DFT results

PBE run on tetragonal BaCo2Ge2 (I4/mmm), (001) slab, nonmagnetic calculation finished: work function φ = 1.46 eV